Computed values

rev-vdW-DF2 gives RhCl adsorbed on the Rh (211) facet (remark: this method missed its lab check) a ΔE_f (vs. Rh(s), HCl(g), H2(g)) of -1.17 eV. rev-vdW-DF2 predicts that CHCHCCC adsorbed on Ni/Si-terminated NiSi(111) (remark: this method missed its lab check) has an energy of formation from CH4(g) and H2(g) of 7.01 eV. r2SCAN+rVV10//rev-vdW-DF2 predicts that atomic O adsorbed on Sc/Si-terminated ScSi(010) (axes c < a < b) (remark: the same calculation in rev-vdW-DF2 missed its lab check; the program warned about an electronic state) has an energy of formation from H2O(g) and H2(g) of -1.55 eV. rev-vdW-DF2 predicts that c-C(CHCH2)CHCHCHCH on IrAl(110) with mixed Al/Ir termination (remark: this method missed its lab check) has an energy of formation from CH4(g) and H2(g) of 6.07 eV. rev-vdW-DF2 gives CH3C(CH2)O adsorbed on Ru(10-15) (remark: this method missed its lab check) a formation energy w.r.t. CH4(g) + H2O(g) + H2(g) of 1.26 eV. r2SCAN meta-GGA predicts that the N2 interstitial in amorphous In-Ga oxide with a cation ratio of In:Ga = 1:2 (at a site beside a void where it rests at charge 0 as an N2 molecule, with N bonded to In at 2.55 Å, and N bonded to Ga at 2.12 Å, Fermi level at the conduction band minimum, against N2 gas) (remark: a learned potential made the glass; not checked against measurements; without dispersion; one site in one model) has an energy required to form the defect in charge state 0 of 1.81 eV. HSE06 hybrid DFT gives oxygen vacancy near the interface of silicon (001) with SiO2 (3.1 Å into the amorphous SiO2 from interface 2, at a site bonded to 2 Si, Fermi level at the VBM of Si, against O2 molecules) (remark: one site in one model; probably a metastable form; not checked against measurements) a formation energy of the +1 charge state of 7.84 eV. RPBE//rev-vdW-DF2 predicts that CH3N(CH)NH2 adsorbed on the Ni (111) facet (remark: the same calculation in rev-vdW-DF2 missed its lab check) has a formation energy w.r.t. CH4(g) + NH3(g) + H2(g) of 4.39 eV. r2SCAN+rVV10//rev-vdW-DF2 gives Mo(NO) adsorbed on the Mo (110) facet (remark: the same calculation in rev-vdW-DF2 missed its lab check; a ligand is bound by another atom than usual; some starts fell apart, so it may be short-lived) an energy of formation from Mo(s), NH3(g), H2O(g) and H2(g) of 1.71 eV. HSE06 hybrid DFT predicts that an O vacancy in the near-interface region of SiO2 on polar-face GaN (1.8 Å into the amorphous SiO2 from interface 2, the N face, (000-1), of GaN against SiO2, at a site bonded to 1 Ga + 1 Si, Fermi level at the VBM of GaN, against O2 molecules) (remark: one site in one model; the defect moves or rebonds away from this site; not converged with the cell's size; not checked against measurements) has a formation energy of the +2 charge state of -0.18 eV and a formation energy of the +1 charge state of 2.55 eV. HISS gives oxygen interstitial close to the amorphous SiO2/amorphous InGaZnO4 interface (6.2 Å into the amorphous InGaZnO4 from interface 2, bonded to 1 In + 1 O + 1 Zn at charge +2, bonded to 2 Ga + 1 In + 1 Zn at charge -2, Fermi level at the VBM of amorphous InGaZnO4, against O2 molecules) (remark: one site in one model; not converged with the cell's size; an unsure charge correction; not checked against measurements) a formation energy of the +2 charge state of -2.32 eV. optB88-vdW//rev-vdW-DF2 predicts that Zn(acac) adsorbed on Cu(111) (acac: acetylacetonate) (remark: the same calculation in rev-vdW-DF2 missed its lab check) has an energy of formation from Zn(s), CH4(g), H2O(g) and H2(g) of 3.96 eV. HISS gives O at an interstitial site in amorphous In-Ga oxide (In:Ga = 3:1 at. ratio) (at a site where it rests at charge 0 as a peroxide ion, with O bonded to Ga at 1.96 Å, In at 2.20 Å, and O bonded to Ga at 1.88 Å, In at 2.56 Å, Fermi level at the conduction band minimum, against ½O2) (remark: a learned potential made the glass; not checked against measurements, and a related check on crystals missed; one site in one model) an energy required to form the defect in charge state 0 of 0.82 eV and an energy required to form the defect in charge state -2 of -1.52 eV. rev-vdW-DF2 predicts that CH2C(CH2)O adsorbed on the Ir (111) facet (remark: this method missed its lab check) has a formation energy w.r.t. CH4(g) + H2O(g) + H2(g) of 2.14 eV. HISS gives interstitial H near the interface of Si3N4 on the polar faces of GaN (0.2 Å into the amorphous Si3N4 from interface 2, the N face, (000-1), of GaN against Si3N4, bonded to 1 N at charge +1, bonded to 1 N at charge -1, Fermi level at the VBM of GaN, against H2 molecules) (remark: one site in one model; not checked against measurements) a formation energy of the +1 charge state of -3.72 eV. HISS predicts that F at an interstitial site in amorphous Ga-Zn oxide (Ga:Zn = 5:1 at. ratio) (at a site where it rests at charge -1 as a fluoride ion, with F bonded to Ga at 1.87 Å, Fermi level at the conduction band minimum, against ½F2) (remark: a learned potential made the glass; not checked against measurements; one site in one model) has an energy required to form the defect in charge state -1 of -4.30 eV.